Simulation summary

Calculations on an O atom (bonded to 1 In, 1 Ga and 2 Zn; 3.79 Å from the defect) at an O vacancy (charge +2; the missing O was bonded to 1 In, 1 Ga and 2 Zn; nearest metals Zn at 2.1 Å, Zn at 2.3 Å, In at 2.5 Å, Zn at 3.0 Å and Ga at 3.1 Å) in a-InGaZnO4 (cooling rate 3 K/ps) with r²SCAN (remark: such values missed their lab check; a learned potential made the glass; includes a lasting rearrangement of the glass) yield a C_Q(¹⁷O) of 3.42 MHz and a η (EFG) of 0.14.